Computed values

We ran r2SCAN on Cd4ZnS2Te3 [R3m] (remark: without LO-TO splitting) and found that its top optical phonon is 285 cm⁻¹.